First-principles data

| compound | system | functional | remark | result |
|---|---|---|---|---|
| isolated Sn⁰–Te⁰ atom pair | lowest-energy state found, classical scattering from the repulsive branch, as a function of c.m. collision energy | scalar-relativistic LDA | not checked against measurements | MTCS at 100 eV 5.56 Å²; MTCS at 300 eV 3.64 Å²; MTCS at 1000 eV 2.08 Å²; MTCS at 3000 eV 1.12 Å² |
| isolated Al⁰–Ca⁰ atom pair | lowest-energy state found, classical scattering from the repulsive branch, as a function of c.m. collision energy | scalar-relativistic MP2 | not checked against measurements | MTCS at 100 eV 3.38 Å²; MTCS at 300 eV 1.75 Å²; MTCS at 1000 eV 0.756 Å² |
| isolated V⁰–Zn⁰ atom pair | lowest-energy state found, classical scattering from the repulsive branch, as a function of c.m. collision energy | scalar-relativistic ωB97M-V | not checked against measurements | MTCS at 100 eV 3.46 Å²; MTCS at 300 eV 2.05 Å²; MTCS at 1000 eV 1.06 Å²; MTCS at 3000 eV 0.554 Å² |
| isolated Ne⁰–S⁰ atom pair | lowest-energy state found, classical scattering from the repulsive branch, as a function of c.m. collision energy | scalar-relativistic PBE0 | not checked against measurements | MTCS at 100 eV 2.22 Å²; MTCS at 300 eV 1.29 Å²; MTCS at 1000 eV 0.574 Å²; MTCS at 3000 eV 0.228 Å² |